{"compound": "(110)-oriented InGaBi2 surface", "space_group": "C2/m", "system": "8.5-Å-thick slab", "method": "HSE12s", "remark": "doubtful", "density of electronic states g(E) within roughly 0.2 eV on either side of the Fermi level [states/eV per atom]": 0.433}
{"compound": "(010)-oriented YbPd2Si surface", "space_group": "Pnma", "system": "6.9-Å-thick slab", "method": "optPBE-vdW", "density of electronic states g(E) within roughly 0.2 eV on either side of the Fermi level [states/eV per atom]": 0.702}
{"compound": "AgSb2Te4", "space_group": "R-3m", "system": "nanosheet, 2-layer slab", "method": "optB88-vdW", "density of electronic states g(E) within roughly 0.2 eV on either side of the Fermi level [states/eV per atom]": 0.578}
{"compound": "TaCuZn2", "space_group": "P4/mmm", "method": "r2SCAN", "density of electronic states g(E) within roughly 0.2 eV on either side of the Fermi level [states/eV per atom]": 0.358, "Fermi-surface average of vF [10⁵ m/s]": 6.981}